First-principles data

r2SCAN+rVV10 predicts that the etch step (*Ge)2(*SiH)GeF + HF(g) + H2O(g) → (*Ge)(*SiH)GeF2 + *GeH + H2O(g) (HF breaking the Ge-Ge back bond, with H2O as the proton's relay) on H-terminated Si₀.₅Ge₀.₅(100)-(2×1) surface with one H per dimer atom (1.22 nm² supercell) (remark: not checked against measurements; one random arrangement of the alloy) has a co-adsorption energy of both molecules before reaction (negative if bound) of -1.06 eV, a reaction energy (from the separated reactants to the separated products) of -0.07 eV, a reaction energy (from the separated reactants to the adsorbed products, before desorption) of -0.54 eV and a desorption energy of the gaseous product of 0.47 eV.
HSE06-D3(BJ)//r2SCAN+rVV10 predicts that the etch step (*Si)(*SiH)2Si(OH) + H2O(g) + NH3(g) → (*Si)(*SiH)Si(OH)2 + *SiH2 + NH3(g) (H2O breaking the Si-Si chain bond, with NH3 as the proton's relay) on slab of Si(110) whose top-layer atoms are each capped with one H (cell area 1.25 nm²) (remark: not checked against measurements) has a co-adsorption energy of both molecules before reaction (negative if bound) of -0.92 eV, a reaction energy (from the separated reactants to the separated products) of 0.35 eV, a reaction energy (from the separated reactants to the separated products, at the best site found) of 0.23 eV, a reaction energy (from the separated reactants to the adsorbed products, before desorption) of -0.18 eV and a desorption energy of the gaseous product of 0.53 eV.
r2SCAN+rVV10 predicts that the etch step *AlF + *N + HF(g) + H2O(g) → *AlF-F + *N-H + H2O(g) (HF splitting its H-F bond over AlF and N, with H2O as the proton's relay) on AlN(101̄0) with all outermost Al and N atoms singly capped by F and H respectively (cell area 0.93 nm²) (remark: not checked against measurements) has a co-adsorption energy of both molecules before reaction (negative if bound) of -1.27 eV, a reaction energy (from the separated reactants to the separated products) of 1.37 eV, a reaction energy (from the separated reactants to the separated products, at the best site found) of -0.03 eV and a reaction energy (from the separated reactants to the adsorbed products, before desorption) of 0.64 eV.
HSE06-D3(BJ)//r2SCAN+rVV10 gives the etch step (*O)SiF3 + HF(g) + H2O(g) → *OH + H2O(g) + SiF4(g) (HF breaking the last Si-O back bond, with H2O as the proton's relay; once the site has reacted with 2 HF) on amorphous SiO2 with 4.1 OH per nm² (at a site where one Si atom starts bonded to F at 1.57, F at 1.57, F at 1.57, O at 1.59 Å, 1.45 nm² cell) (remark: not checked against measurements; one patch of a glass that a learned potential made; one site of one small amorphous model; the surface is metastable, as it has a lower form) a co-adsorption energy of both molecules before reaction (negative if bound) of -1.45 eV, a reaction energy (from the separated reactants to the separated products) of -0.02 eV, a reaction energy (from the separated reactants to the separated products, at the best site found) of -0.02 eV, a reaction energy (from the separated reactants to the adsorbed products, before desorption) of -0.97 eV and a desorption energy of both gaseous products of 0.96 eV.
RPBE//r2SCAN+rVV10 gives the etch step (*N)SiF3 + HF(g) + NH3(g) → *NH + NH3(g) + SiF4(g) (HF breaking the last Si-N back bond, with NH3 as the proton's relay; once the site has reacted with 2 HF) on (0001) surface of β-Si₃N₄ terminated by OH (6.0 nm⁻²) and NH (6.0 nm⁻²) (cell area 1.50 nm²) (remark: not checked against measurements; a lower adsorbed state, with the proton already passed, may exist; a proton is already shared or passed in the adsorbed state; the surface is metastable, as it has a lower form) a co-adsorption energy of both molecules before reaction (negative if bound) of -0.78 eV.
r2SCAN+rVV10 gives the etch step (*Ge)3GeH + HF(g) + H2O(g) → (*Ge)3GeF + H2(g) + H2O(g) (HF replacing H, with H2O as the proton's relay) on slab of Ge(111) whose top-layer atoms are each capped with one H (cell area 1.25 nm²) (remark: not checked against measurements) a co-adsorption energy of both molecules before reaction (negative if bound) of -0.72 eV, a reaction energy (from the separated reactants to the separated products) of -0.40 eV, a reaction energy (from the separated reactants to the adsorbed products, before desorption) of -0.76 eV and a desorption energy of both gaseous products of 0.36 eV.
rev-vdW-DF2//r2SCAN+rVV10 predicts that the etch step *GaF2 + *N + HF(g) + H2O(g) → *GaF2-F + *N-H + H2O(g) (HF splitting its H-F bond over GaF2 and N, with H2O as the proton's relay) on GaN(0001), with three F for every four top Ga atoms (1.05 nm² cell) (remark: not checked against measurements; the polar slab has an unscreened field) has a co-adsorption energy of both molecules before reaction (negative if bound) of -2.77 eV.
rev-vdW-DF2//r2SCAN+rVV10 gives the etch step *ZnF2 + *O + HF(g) + H2O(g) → *ZnF2-F + *O-H + H2O(g) (HF splitting its H-F bond over ZnF2 and O, with H2O as the proton's relay) on fluorinated wurtzite ZnO(0001), with 5.6 bridging F per nm² (1.08 nm² supercell) (remark: not checked against measurements; the polar slab has an unscreened field) a co-adsorption energy of both molecules before reaction (negative if bound) of -1.90 eV and a reaction energy (from the separated reactants to the separated products, at the best site found) of -0.67 eV.
HSE06-D3(BJ)//r2SCAN+rVV10 predicts that the etch step *Hf + *OH + HF(g) + NH3(g) → *Hf-F + H2O(g) + NH3(g) (HF turning OH into H2O, with NH3 as the proton's relay) on hydroxylated monoclinic-phase HfO₂(1̄11) with a terminal OH density of 2.3 nm⁻², a bridging OH density of 2.3 nm⁻² and 2.3 H₂O per nm² (1.31 nm² supercell) (remark: not checked against measurements) has a co-adsorption energy of both molecules before reaction (negative if bound) of -2.08 eV, a reaction energy (from the separated reactants to the separated products) of -0.24 eV and a reaction energy (from the separated reactants to the separated products, at the best site found) of -0.45 eV.
HSE06-D3(BJ)//r2SCAN+rVV10 gives the etch step (*C)3SiH + HF(g) + HF(g) → (*C)3SiF + HF(g) + H2(g) (HF replacing H, with a second HF as the proton's relay) on 4H-SiC(0001):H (1 H per top Si) (cell area 0.98 nm²) (remark: not checked against measurements; on the hexagonally stacked one of this polytype's two terraces) a co-adsorption energy of both molecules before reaction (negative if bound) of -0.46 eV, a reaction energy (from the separated reactants to the separated products) of -1.18 eV, a reaction energy (from the separated reactants to the adsorbed products, before desorption) of -1.47 eV and a desorption energy of both gaseous products of 0.30 eV.
HSE06-D3(BJ)//r2SCAN+rVV10 gives the etch step *In + *OH + HF(g) + NH3(g) → *In-F + H2O(g) + NH3(g) (HF turning OH into H2O, with NH3 as the proton's relay, with its F going to In) on amorphous InGaZnO₄ slab with an areal density of 6.9 OH per nm² (1.16 nm² supercell) (remark: not checked against measurements; one patch of a glass that a learned potential made; the surface is metastable, as it has a lower form) a co-adsorption energy of both molecules before reaction (negative if bound) of -1.48 eV, a reaction energy (from the separated reactants to the separated products, at the best site found) of -0.46 eV and a reaction energy (from the separated reactants to the adsorbed products, before desorption) of -1.74 eV.